formula; symmetry; system; functional; remark; result
gas-phase ligand exchange Ru(EtCp)2 + AlCl3 → Ru(EtCp)Cl + Al(EtCp)Cl2; -; -; ωB97X-D3(BJ); -; "ΔS of reaction at 1 bar and 298 K 47.7 J/(mol K); ΔZPVE from reactants to products -1.9 kJ mol⁻¹"
gas-phase DEA channel CH2FCF2 + e⁻ → CF2 + CH2F⁻; -; parent molecule: 1,1,2-trifluoroethyl radical; PBE0-D3(BJ)//ωB97X-D3(BJ); not checked against measurements; thermodynamic threshold (T = 0 K) 2.61 eV
Co(MeCp)2 adsorbed on α-cristobalite SiO2(101) with 4.9 single silanols per nm²; -; coverage 0.61 × 10¹⁴ cm⁻², molecular state; rev-vdW-DF2//r2SCAN+rVV10; the same calculation in r2SCAN+rVV10 missed its lab check; ΔE_ads (negative means binding) -0.66 eV
adlayer of iPr-dad on Ni/Si-terminated NiSi(111); -; 1.54 nm² cell, iPr-dad: 1,4-diisopropyl-1,4-diazabutadiene; RPBE//rev-vdW-DF2; "not checked against measurements; the surface itself rearranges; a forced packing, past saturation"; average E_ads at 3.2 adsorbates/nm², negative for exothermic adsorption 2.78 eV
bare Cu(111) surface; -; "HfI4 adsorbed on a full inhibitor layer of acetic acid (bound by AcOH → C2H3O2* + ½ H2; 6.7 per nm²), surface cell area 1.48 nm², p = 10 Pa"; transition-state theory on rev-vdW-DF2//r2SCAN+rVV10; "not checked against measurements; with estimated vibrations"; log10 of the equilibrium fractional coverage by the intact molecule at 250 °C, ignoring reactions -11.3
tetragonal polymorph of Hf0.5Zr0.5O2 (P42/nmc) with cerium replacing 6.25% of the host cations; -; in-plane cell vectors of the polar phase's (111) plane scaled by +2% biaxial strain, own orientation of lowest energy, one special quasi-random Hf15Zr15Ce2O64 cell; r²SCAN; "not checked against measurements; the tetragonal cell is distorted, and is tetragonal only on average"; mean electronic dielectric constant 4.99
the gas-phase ion-pair formation e⁻ + SeOF3 → SeF3⁺ + O⁻ + e⁻; -; -; r2SCAN-D4//ωB97X-D3(BJ); not checked against measurements; thermodynamic threshold (T = 0 K) 10.31 eV
BaNi2P4; I4/mmm; r2SCAN structure; HSE06 + Boltzmann transport with a constant mean free path; not checked against measurements; "three-axis average of the transverse orbital MR at a field-mean free path product of 100 T nm 2.4 %; three-axis average of the transverse orbital MR at a field-mean free path product of 1000 T nm 62 %; orbital LMR at B × MFP = 100 T nm (mean of three axes) 0.96 %; orbital LMR at B × MFP = 1000 T nm (mean of three axes) 17 %"
the reaction SiHCl3* → SiCl3* + H* on Si-terminated NbSi2(10-12); -; -; optB88-vdW//rev-vdW-DF2; "the same calculation in rev-vdW-DF2 missed its lab check; the saddle is mainly another motion than the bond's breaking"; "activation energy from the adsorbed reactant 0.21 eV; apparent activation energy relative to the gas-phase reactant -0.30 eV"
gaseous PbOF; -; name: fluorooxolead; ωB97X-D3(BJ); -; "Hirshfeld partial charge on lead 0.66 e; Hirshfeld partial charge on oxygen -0.30 e; Hirshfeld partial charge on fluorine -0.36 e; Hirshfeld spin population ρ_spin(Pb) 0.01; Hirshfeld spin population ρ_spin(O) 0.97; Hirshfeld spin population ρ_spin(F) 0.01"
the gas-phase dissociative electron attachment e⁻ + GaMe3(SMe2) → GaMe3⁻ + Me2S; -; -; r2SCAN-D4//ωB97X-D3(BJ); not checked against measurements; thermodynamic threshold (T = 0 K) 0.64 eV
bare a-InGaZnO4 surface; -; "surface In atom (bonded to 3 O, and to F of the adsorbate; 0.7 Å below the adsorbate-free surface's top heavy atom) beside reacted NF3 (split into NO (with O from the slab, on O), F (on In and Zn) and 2 × F (on Ga)), adsorbed at a surface density of 0.86 × 10¹⁴ per cm²"; PBEsol ΔSCF on r2SCAN+rVV10 geometries; "its lab check passed, but had no case like this; one small patch, and a learned potential made the glass; its calibration, in a metal, may not carry over; other products may be lower"; In 3d5/2 binding energy (referenced to the vacuum level of the adsorbate-free surface, calibrated to one measured line) 451.04 eV
single gas-phase pair of neutral Cl and Co atoms; -; lowest electronic state found, relative to the separated-atom limit; scalar-relativistic LDA; not checked against measurements; potential energy of interaction with the atoms 1.8 Å apart -4.212 eV
rs-Al0.83Sc0.17N with 16.7 cation% Lu; -; zero external stress, random alloy modelled by one Al32Sc8Lu8N48 SQS; LDA; the same calculation in r2SCAN+rVV10 missed its lab check; energy relative to the wurtzite phase 72.7 meV per formula unit
monoclinic Ga2O3; -; In_Ga center, 4i lattice site bonded to 6 O, mean bond length 2.00 Å, formation energies referenced to the elements in their standard phases; HSE06; not checked against measurements; "ΔHf (EF = E_VBM + Eg/2) 1.11 eV; ground-state defect charge for EF − EV = Eg/2 0.00 e; formation energy (charge 0, Fermi level at VBM) 1.11 eV"
a-InGaZnO (In:Ga:Zn = 1:2:1) with one O atom replaced by Cl; -; n-type limit (EF at the CBM), references ½Cl2 and ½O2; HISS; "a learned potential made the glass; not checked against measurements"; σ(E_f) over sites, q = +1 0.53 eV